When Cd2 Pr1 (P6/mmm) is calculated with PBEsol+U+SOC, the net magnetic moment μ is 0.9 μB per atom.